Calculated properties

crystal; symmetry; case; theory; remark; result
gas-phase protolysis SiH(N(CH3)2)3 + HCl → SiCl(N(CH3)2)3 + H2; -; -; transition-state theory with Eckart tunneling on ωB97M-V//ωB97X-D3(BJ); this method missed its lab check on rates; "log10(k∞/cm³ molecule⁻¹ s⁻¹) at 100 °C -29.1; log10(k∞/cm³ molecule⁻¹ s⁻¹) at 200 °C -25.7; log10(k∞/cm³ molecule⁻¹ s⁻¹) at 300 °C -23.5; log10(k∞/cm³ molecule⁻¹ s⁻¹) at 400 °C -21.8"
(K, Ta) co-doped Ruddlesden-Popper Sr4Ti3O10 (1 K on Sr sites and 1 Ta on Ti sites per 2 formula units); -; most stable ordering found, fully relaxed to zero stress, space group C2, a ≤ b in the undistorted Ruddlesden-Popper cell; r2SCAN+rVV10; "not checked against measurements; includes local shifts around the defects"; "average Ti polar off-centering along a 0.000 Å; average Ti polar off-centering along b 0.000 Å; mean polar off-centring of titanium along the c axis 0.070 Å; ionic polarization calculated from formal charges 7.7 μC cm⁻²"
monoclinic hafnium oxide; -; Zr–H complex (Zr_Hf–H_i), charge 0, spin 1/2, about C1 symmetry, nucleus: Hf with 7 O at 2.06 to 2.25 Å, 3.23 Å from the atom with the most spin; PBEsol on HSE06 geometries; "hardly checked against measurements for such a metal; this charge is never the stable one; the isotropic part lacks core polarization"; "isotropic hyperfine coupling constant of ¹⁷⁷Hf -7.44 MHz; ¹⁷⁷Hf anisotropic hyperfine parameter b (A∥ = a + 2b) 3.60 MHz"
carbon-depositing step CNH2* → NH2* + C* on mixed aluminum/ruthenium-terminated RuAl(110); -; -; RPBE//rev-vdW-DF2; -; ETS − EIS, with the adsorbed reactant as initial state 1.36 eV
InGaZnO4 (space group R3m) doped with 1.4×10²¹ cm⁻³ V on 11.1% of the Zn sites; -; crystalline, Ga and Zn in distinct layers, ordered neutral dopants, lattice constants fixed at pristine r2SCAN values, SOC neglected; HSE06 on r2SCAN geometries; not checked against measurements; "energy of the lowest majority-spin VBM-derived level relative to the undoped VBM -0.165 eV; spectral weight of the lowest majority-spin VBM-derived level 63 %; ΔE_VBM (doped − undoped, 2nd-lowest sublevel, maj. spin) 5.696 eV; VBM spectral weight in the second lowest of its split levels (majority spin) 11 %"
silicon-I; -; Te on a lattice site (Te_Si), with 1 × 10²⁰ cm⁻³ of charge-neutral defects; HSE06 (partly with r2SCAN force constants) + T-matrix and Boltzmann transport; "the same calculation in r2SCAN missed its lab check; rough, as its electronic state depends on the k-points; the force constants are rough"; "loss of lattice thermal conductivity (LTC) at 300 K 66 %; excess thermal resistivity at 300 K 11 m K/kW"
bare GaAs(110) surface; -; "N atom (bonded to 2 C and Ti; one of 2 alike) of intact adsorbed Ti(NMe2)4, at a coverage of 0.74/nm²"; r2SCAN+rVV10; -; "minimum N–C bond length 1.45 Å; maximum bond distance r_max(N–C) 1.46 Å; d_N-Ti 1.94 Å; height along the surface normal, measured from the adsorbate-free slab's topmost heavy atom 4.0 Å"
reaction Co(iPr-dad)2* → Co(CH3CH(CH3)NCHCNCH(CH3)CH3)(iPr-dad)* + H* on Co/Si-terminated CoSi(100) precovered with 1.9 N(CH3)2 per nm²; -; 1.56 nm² cell, iPr-dad: 1,4-diisopropyl-1,4-diazabutadiene; harmonic transition-state theory on RPBE//rev-vdW-DF2; "any barrier to entering the layer is left out; may be too fast, as any rise to the separated fragments isn't counted"; log10 γ (reaction probability per gas-phase collision with the surface, no blocking by the layer, 300 °C) -31.1
amorphous gallium zinc oxide with an atomic Ga:Zn ratio of 2:1; -; "O atom (bonded to 2 Ga and 1 Zn; 2.95 Å from the defect) at an O vacancy (charge 0; the missing O was bonded to 3 Ga; nearest metals Ga at 1.4 Å, Ga at 2.2 Å, Ga at 2.8 Å, Zn at 3.3 Å and Ga at 3.3 Å)"; r²SCAN; "not checked against measurements; a learned potential made the glass; with the core hole its sign may differ"; "initial-state O 1s core-level binding energy shift relative to the O average in the defect-free film 0.01 eV; initial-state O 1s core-level binding energy shift relative to the same atom in the defect-free structure -0.21 eV"
pristine Cu(111); -; "surface Cu atom (bonded to 9 Cu, and to Al of the adsorbate; 0.1 Å above the adsorbate-free surface's top heavy atom) beside the adsorbed product of the step AlMe2(OiPr) → AlMe(OiPr)* + Me*, at a coverage of 1.14/nm²"; r2SCAN+rVV10; the product may have lower forms; "shortest Cu-Cu bond distance 2.48 Å; longest Cu–Cu bond 2.56 Å; r(Cu_surf–Al_ads) 2.92 Å"
SiO2(101) (α-cristobalite, single SiOH: 4.9 nm⁻²); -; "C atom (in C6H19AlHfN3O2; bonded to 3 H and N; one of 6 alike) of the adsorbed product of the step Al-O-H* + Hf(NMe2)4 → Al-O-Hf(NMe2)3* + HNMe2 (earlier: AlMe3 monomer binds at O-H and loses Me as CH4, then H2O replaces the grafted group's Me with OH, releasing CH4 (twice)), at a coverage of 0.61/nm²"; PBEsol ΔSCF on r2SCAN+rVV10 geometries; "not checked against measurements; the product may have lower forms"; carbon 1s core-electron binding-energy shift relative to C bonded to 3 H and N in gaseous Hf(NMe2)4, averaged over 8 such atoms -0.06 eV
C; Fd-3m; Mg on C's site next to Mg on C's site, charge -2; r²SCAN; "such values missed their lab check; one k-point can split like atoms by about 0.3 eV"; "C 1s core-electron binding energy shift ΔCEBE referenced to defect-free bulk (initial-state model, mean of 3 atoms at a distance of 1.8 Å from the defect centre) -3.78 eV; average initial-state C 1s core-level shift (CLS, binding-energy scale) from pristine bulk for 2 atoms in the shell 2.6 Å from the defect center, lower in value of the shell's 2 environments -1.65 eV; C 1s BE(defective) − BE(pristine), initial state only, 3-atom mean for the higher-valued of 2 kinds of site at 2.6 Å from the defect centre -0.51 eV; C 1s core-electron binding energy shift ΔCEBE referenced to defect-free bulk (initial-state model, mean of 3 atoms at a distance of 2.7 Å from the defect centre) -4.79 eV; average initial-state C 1s core-level shift (CLS, binding-energy scale) from pristine bulk for 2 atoms in the shell 3.0 Å from the defect center, lower in value of the shell's 2 environments -1.88 eV; C 1s BE(defective) − BE(pristine), initial state only, 3-atom mean for the higher-valued of 2 kinds of site at 3.0 Å from the defect centre -0.37 eV"